Calculated properties

formula & case & functional & remark & result \\
\hline
amorphous InGaZnO_x (In/Ga/Zn molar ratio 10/1/1) & O atom (bonded to 3 In and 1 Ga; 2.89 Å from the defect) at interstitial H (charge +1; as a hydroxyl; nearest metals In at 2.6 Å, In at 2.7 Å, In at 2.8 Å, Ga at 3.0 Å and In at 3.2 Å) & DFT (r2SCAN) & such values missed their lab check; a learned potential made the glass & C_Q(¹⁷O) -2.35 MHz; EFG tensor asymmetry 0.36 \\
gaseous Ta(NtBu)(NEtMe)2 & name: (tert-butylimido)bis(ethylmethylamido)tantalum & ωB97M-V without VV10//ωB97X-D3(BJ) & not checked against measurements & average static electronic dipole polarizability 30.3 Å^3 \\